Simulation summary

Crystal; Method; Initial-state W-H bond length for the ligand that is lost [Å]; Total Wiberg-Mayer bond index to the leaving ligand; Compliance-based force constant of the bond that breaks [N/m]; q_Bader(LG), reactant (LG = leaving group) [e]; De (frozen fragment geometries) [kJ mol⁻¹]
gas-phase reaction WH5 → WH4 + H; PBE0-D3(BJ); 1.717; 0.95; 227; -0.42; 311